Computed values

Q: What does r²SCAN give for W₈NbTa₂ (C2/m, No. 12) (at 6 GPa)?
A: The N(E) within ~0.4 eV of E_F is 0.396 states/eV per atom.

Q: What does PBEsol give for Co2Sn3 (C2/m)?
A: The formation enthalpy is 0.00 eV/atom.

Task: estimate the PET-MAD-S 1.6 (machine-learned potential) result for Zn₃CdS₃Se (Amm2, No. 38).
Answer: Voigt–Reuss–Hill shear modulus 26.34 GPa, VRH-averaged elastic modulus E 69.74 GPa, Voigt-Reuss-Hill Poisson ratio ν_VRH 0.324, longitudinal sound velocity v_l (polycrystalline) 4.678 km s⁻¹, transverse acoustic velocity v_T in polycrystalline form 2.388 km s⁻¹ and Θ_D (elastic) 285.4 K

Q: What does AM05 give for RhMn₂Se₄ (C2/m, No. 12) (120° spiral magnetic order)?
A: The highest spin moment of any atom is 3.298 μB and the energy difference ΔE with respect to the FM-initialised solution is -10.98 meV per Mn atom.

Task: estimate the HISS result for LaY2O4 (Cmcm) (+1.5% biaxial strain in the (001) plane).
Answer: V/N 14.9 Å³/atom

Task: estimate the SevenNet-0+D3(BJ) (machine-learned potential) result for C2H6Cl5TaS (Cmc21).
Answer: frequency of the lowest Γ-point optical mode (negative values denote imaginary frequencies) -34.71 1/cm

Task: estimate the PET-MAD-S 1.6 (machine-learned potential) result for BiTl₃Te₄ (I4/mmm, No. 139).
Answer: Voigt–Reuss–Hill shear modulus 12.63 GPa, VRH-averaged elastic modulus E 33.86 GPa, elastic stiffness c11 71.59 GPa, elastic stiffness c12 28.05 GPa, elastic stiffness c13 15.35 GPa and elastic stiffness c33 61.99 GPa

Task: estimate the PBEsol result for MnPt6Ni5 (Immm).
Answer: N(E) within ~0.4 eV of E_F 1.414 states/eV per atom, electron spin polarization in an energy window around E_F -18.37 % and highest spin moment of any atom 3.215 μB